We ran r²SCAN on the (100) face of C₂NiY (space group Amm2) (no spin) and found that its surface energy is 1.9 J/m^2. We ran r²SCAN on the (0001) surface of KNa2AlF6 (space group R3) (remark: perhaps lowered by a distortion) and found that its surface energy is 0.5 J/m^2. We ran r²SCAN on the (100) face of Ba₄O₁₉Re₆ (space group I23) and found that its surface energy is 1.1 J/m^2. When the (001) face of CdO₅Sn₂ (space group C2/c) is calculated with r2SCAN+rVV10, the surface energy is 1.4 J/m^2.